Computed values

Task: estimate the r²SCAN result for tetragonal FeCo2NiSe4 (I-4, tetragonal).
Answer: density 5.50 g/cm³, energy above competing phases 78 meV/atom, cohesive energy 3.89 eV/atom and states at Fermi level 0.46 per eV per atom

Task: estimate the r2SCAN+U result for Sr7Ti2O6(P2)(PO4)2 (C2/m) (no spin).
Answer: density 3.92 g/cm³

Q: What does r2SCAN+U give for Cs2PbNiF6 (Fm-3m)?
A: The density is 5.97 g/cm³ and the energy above competing phases is 1 meV/atom.

Q: What does r²SCAN give for orthorhombic BeMgO2 (Pna21, orthorhombic)?
A: The density is 3.00 g/cm³ and the energy above competing phases is 104 meV/atom.

Task: estimate the r²SCAN result for cubic TlZnY2 (Fm-3m, cubic).
Answer: density 7.45 g/cm³, energy above competing phases 66 meV/atom, cohesive energy 3.37 eV/atom and states at Fermi level 0.75 per eV per atom

Measurements on CrI2 (C2/m) find a density of 5.196 g/cm³ (monoclinic). Measurements on CrI2 (phase not stated) find a cohesive energy of 2.65 eV per atom (heats of formation).
Task: estimate the r2SCAN+rVV10 result for monoclinic CrI2 (chromium(II) iodide) (C2/m, monoclinic).
Answer: density 5.07 g/cm³, energy above competing phases -21 meV/atom and cohesive energy 2.81 eV/atom

Task: estimate the r2SCAN+U result for orthorhombic Mn3BaO4 (Pmn21, orthorhombic).
Answer: density 4.93 g/cm³

Task: estimate the r²SCAN result for hexagonal Ga3Zr2Hf2 (P6/mmm, hexagonal).
Answer: density 9.48 g/cm³, energy above competing phases 61 meV/atom, cohesive energy 5.21 eV/atom and states at Fermi level 0.28 per eV per atom